DFT results

formula & case & method & remark & peak energy of the proposed reaction pathway with respect to the gaseous reactant [eV] \\
\hline
reaction AlH3(N(CH3)3)* → AlH3* + N(CH3)3* on Al-terminated θ-CuAl2(001) precovered with 2.2 hfac per nm² & 1.83 nm² cell, hfac: hexafluoroacetylacetonate & optB88-vdW//rev-vdW-DF2 & the same calculation in rev-vdW-DF2 missed its lab check on clean surfaces' barriers; the layer has a lower arrangement that the search missed; the surface itself rearranges; counts from the reactant's rearranged layer; the search may have missed a lower arrangement of the layer; no saddle, and the path may rise further & -1.17 \\
dissociation step *I2 → 2 *I on the (110) facet of NiAl terminated by both Al and Ni & - & rev-vdW-DF2 & this method missed its lab check; no saddle, as the path falls straight to the products; a reactant or product has no intact minimum & -1.35 \\